Simulation summary

Ce$_4$CO$_3$ (space group R$\bar{3}$m) was studied in HSE06 hybrid DFT, where its calculated band gap E$_g$ equals 0.00 eV.